DFT results

compound & symmetry & system & method & interatomic distance for the most elongated W–W neighbor pair under 0% tensile strain [Å] & interatomic distance for the most elongated W–W neighbor pair under 1% tensile strain [Å] & interatomic distance for the most elongated W–W neighbor pair under 2.5% tensile strain [Å] & interatomic distance for the most elongated W–W neighbor pair under 5% tensile strain [Å] & interatomic distance for the most elongated W–W neighbor pair under 7.5% tensile strain [Å] & interatomic distance for the most elongated W–W neighbor pair under 10% tensile strain [Å] \\
\hline
W & Im-3m & ordered alloy formed by replacing 1 out of every 16 W atoms with Ga, neutral W$_{15}$Ga supercell, space group Pm-3m, uniaxial tension along [100], transverse stresses relaxed & r2SCAN meta-GGA & 3.181 & 3.215 & 3.266 & 3.352 & 3.440 & 3.528 \\